DFT results

[r2SCAN+rVV10] MnCs2S2 (#72): shear modulus = 6.4 GPa, Young's modulus = 17.7 GPa, Poisson ratio = 0.38, density = 4.01 g/cm³, hydrostatic bulk modulus = 25.2 GPa, universal anisotropy index = 12
[r2SCAN+rVV10] CdAl2Cl8 (Pc): bulk modulus = 14 GPa
[r2SCAN] Ga4ZnSr2Ge3 (#115): wavelength (dip in reflectance) = 410 nm, reflectance (dip in reflectance) = 56 %
[r2SCAN] FeMg2AmH8 (#164): states at Fermi level with spin-orbit coupling = 0.13 per eV per atom
[r2SCAN+U] VLi2Rb3F9 (#12): volume = 14.8 Å³/atom
[r2SCAN+rVV10] C20H18N4NiO6 (#2): hole mass (at 6° from [1−10]) = 2.7 m_e, hole mass (at 13° from [111]) = 21 m_e, hole mass (at 16° from [11−1]) = 48 m_e
[r2SCAN+U] CrGaO3 (#15): electrons per atom (filled shells, O 2p) = 5.0, band centre from the valence band top (filled shells, O 2p) = -3.54 eV
[r2SCAN] PtIrSr (#74): elastic constant (C44) = 81.5 GPa, elastic constant (C55) = 79.1 GPa, elastic constant (C66) = 60.2 GPa
[r2SCAN] BaMg3Pt (Pm-3m) (remark: metallic, and in good metals electrons carry most of the heat): bulk over shear modulus = 2.05, longitudinal sound speed = 3.90 km/s, transverse sound speed = 2.12 km/s, mean sound speed = 2.37 km/s, Debye temperature = 234 K, minimum lattice thermal conductivity = 0.50 W/(m K)
[r2SCAN with spin–orbit coupling] FeZr6P2 (#189): magnetic anisotropy constant = 0.17 MJ/m³, magnetic anisotropy energy = 0.18 meV per magnetic atom
[r2SCAN] Bi2Pd2TiMg (#122): electrons per atom (filled shells, Bi 6p) = 3.9, band centre from the valence band top (filled shells, Bi 6p) = -3.31 eV
[r2SCAN] BaPtGa (P213): volume = 27.1 Å³/atom